## trigonal AgCaYF<sub>6</sub> (P3, #143)
DFT (PBEsol) results
shear modulus (Hill average): 37.17 GPa
Young's modulus (Hill average): 98.40 GPa
elastic constant C11: 135.3 GPa
elastic constant C12: 72.30 GPa
elastic constant C13: 65.62 GPa

## CaPbF6 (R-3)
DD-r2SCANH results
theoretical smallest direct gap: 9.465 eV

## cubic ordered Na<sub>2</sub>Se<sub>0.25</sub>S<sub>0.75</sub> (Pm-3m, #221)
TPSS results
volume: 24.5 Å³ per atom

## cubic CaYIr<sub>4</sub> (F-43m, #216), biaxially strained by +3% in the (001) plane
PET-OMat-S (machine-learned potential) results
lowest optical phonon at the zone centre (negative if imaginary): 39.51 cm⁻¹

## orthorhombic Ti<sub>3</sub>MoRu<sub>2</sub> (Cmmm, #65)
hybrid DFT (HSE06) results
formation energy: -0.66 eV per atom

## cubic La<sub>3</sub>CaAu (Pm-3m, #221)
hybrid DFT (HSE06) results
remark: doubtful: it includes the strain energy of another functional's geometry
formation energy: -0.11 eV per atom

## SrPtTeO6 (P312), -3% biaxial strain in the (0001) plane
vdW-DF3-opt1 results
theoretical band gap: 2.20 eV

## orthorhombic Rb<sub>2</sub>PdO<sub>2</sub> (Cmc2<sub>1</sub>, #36)
HLE17 results
hole mass (harmonic mean over directions): 2.724 m_e

## tetragonal WNi<sub>4</sub> (I4/m, #87), -1.2% [110] uniaxial strain
hybrid DFT (HSE06) results
density of states within about 0.2 eV of the Fermi level: 0.523 states/eV per atom
energy relative to the unstrained cell: 1.247 meV/atom
uniaxial stress, positive in tension: -2.872 GPa

## orthorhombic Hf<sub>2</sub>TiN (Immm, #71)
DFT (r2SCAN) results
bulk modulus: 166 GPa

## trigonal YZrSnC (P-3m1, #164)
PET-OMat-S (machine-learned potential) results
elastic constant C44: 56.69 GPa
Poisson's ratio (Hill average): 0.244
longitudinal speed of sound in a polycrystal: 5.153 km/s
transverse speed of sound in a polycrystal: 3.000 km/s
elastic Debye temperature: 363.9 K

## monoclinic Au<sub>10</sub>ZnAg (C2/m, #12)
WC results
density of states within about 0.4 eV of the Fermi level: 0.287 states/eV per atom

## orthorhombic B<sub>4</sub>P<sub>2</sub>AsSb (Pmm2, #25)
GLLB-SC results
hole mass (harmonic mean over directions): 0.271 m_e

## rhombohedral cesium hexachloroantimonate (CsSbCl<sub>6</sub>) (R-3, #148), biaxially strained by -1.2% in the (0001) plane
WC results
energy relative to the unstrained cell: 0.931 meV/atom
mean in-plane stress, positive in tension: -0.137 GPa

## Ta<sub>2</sub>GaC MAX phase (P6<sub>3</sub>/mmc, #194)
DFT (PBEsol) results
density of states within about 0.2 eV of the Fermi level: 0.377 states/eV per atom

## orthorhombic LuTaN<sub>2</sub>O (Pmc2<sub>1</sub>, #26)
MACE-MPA-0 (machine-learned potential) results
bulk modulus: 157 GPa

## monoclinic PtTeBr<sub>2</sub> (P2<sub>1</sub>/m, #11), in the PtTeCl<sub>2</sub> lattice
DSH results
theoretical smallest direct gap: 1.865 eV

## rhombohedral Sr<sub>2</sub>RuGa (R3m, #160), biaxially strained by -0.75% in the (0001) plane
M06-SX results
theoretical band gap: 0.00 eV

## orthorhombic WAlSe<sub>3</sub>S (Amm2, #38)
SevenNet-l3i5 (machine-learned potential) results
volume: 22.1 Å³ per atom

## RhAl3 (Cmcm)
DFT (PBEsol) results
elastic Debye temperature: 468.4 K

## tetragonal Rb<sub>2</sub>ZnH<sub>4</sub> (I4/mmm, #139)
rSCAN results
theoretical band gap: 1.91 eV

## trigonal ordered Hf<sub>0.5</sub>Zr<sub>1.5</sub>CAs (P3m1, #156)
hybrid DFT (HSE06) results
density of states within about 0.2 eV of the Fermi level: 0.396 states/eV per atom

## orthorhombic HfZr<sub>2</sub>Rh<sub>6</sub>Ga<sub>3</sub> (Immm, #71), P = 2.5 GPa
DFT (PBEsol) results
lowest optical phonon at the zone centre (negative if imaginary): 101.8 cm⁻¹

## rhombohedral Na<sub>3</sub>ScCl<sub>6</sub> (R-3, #148)
HSE06+BSE results
binding energy of the lowest direct exciton: 2.021 eV
energy of the lowest bright exciton: 4.067 eV
refractive index at 589 nm with excitons: 1.849